crystal	system	functional	remark	result
I-42m Cu2CdSnS4(001) on P-4m2 AlInP2(001) [zincblende (100)]	-	r2SCAN+rVV10 with HSE06 band edges	-	ΔEv (Cu2CdSnS4 relative to AlInP2) -0.68 eV; ΔEc (Cu2CdSnS4 relative to AlInP2) -1.79 eV
CrB4(101)/KLaO2(10-14) junction	-	r2SCAN+rVV10	-	closest atomic contact across the interface 1.41 Å; dipole-induced potential shift at the interface 3.40 eV
PtSe2 on Mo0.25W0.75S2	-	r2SCAN+rVV10 with HSE06 band edges	this method failed a lab check: barrier for holes	ΔEv (Mo0.25W0.75S2 relative to PtSe2) -0.080 eV
Pnma SnS(100) on F-43m InAs(110)	-	r2SCAN+rVV10	-	work of separation 0.35 J/m²; closest atomic contact across the interface 3.22 Å; dipole-induced potential shift at the interface -0.36 eV
Ta2C on 4H-SiC(0001)	-	r2SCAN with HSE06 band edges	this method failed its lab check	φBn 0.11 eV; φBp 3.02 eV
NiGe(212)/Ge(001) contact with Se dopant atoms on interfacial Ge sites	2D concentration of 1.55×10¹⁴ atoms per cm²	r²SCAN	the Fermi level reaches a band edge; an idealized interface; this method failed its lab check	barrier height for electrons (ΦB,n) 0.16 eV; SBH for holes 0.20 eV
amorphous Si0.8Ta0.2O1.8N0.2 on GaN	-	dielectric-dependent PBE0	a learned potential made the glass	calculated band gap of the dielectric 7.415 eV
Si(100) covered by Ru2Si	-	r²SCAN	-	interface energy per unit area 0.04 J/m²
a-Si0.6Mg0.4O0.97N0.42 on GaN	-	dielectric-dependent PBE0	a learned potential made the glass	calculated band gap of the dielectric 6.201 eV
hexagonal CdS(11-20)/Cu2ZnSiTe4(110) junction	-	r2SCAN+rVV10	-	work of separation 0.43 J/m²; closest atomic contact across the interface 2.19 Å; dipole-induced potential shift at the interface 0.25 eV
Pd(111) coating on B2O3(01−11)	-	r2SCAN+rVV10 with HSE06 band edges	-	φBn 3.59 eV
TiSi(010) film on Si(110) substrate, Pt on the Ti site at the interface	2D concentration of 1.59×10¹⁴ atoms per cm²	r²SCAN	another sort of site lies lower; a nearly equal site gives another shift; an idealized interface; this method failed its lab check	n-SBH shift relative to the undoped interface -0.03 eV
Pd(001) on KCl(001) (rock salt structure)	-	r2SCAN+rVV10	this method failed a lab check: a work of adhesion's change between two substrates	work of separation 0.60 J/m²; work of adhesion (capped at twice the metal surface energy) 0.60 J/m²; equilibrium contact angle 136 degrees
Cu(111) on a Cu2CdSiTe4(001) substrate	-	r2SCAN+rVV10 with HSE06 band edges	this method failed a lab check: a barrier's change between two metals on one substrate	φBn 0.32 eV; φBp 0.82 eV
amorphous Zn0.6Al0.4O0.73N0.31 on 4H-SiC	-	dielectric-dependent PBE0	a learned potential made the glass	calculated band gap of the dielectric 3.610 eV
F-43m BN(110) on F-43m GaSb(110)	-	r2SCAN+rVV10 with HSE06 band edges	-	ΔEv (BN relative to GaSb) -2.90 eV; ΔEc (BN relative to GaSb) 2.27 eV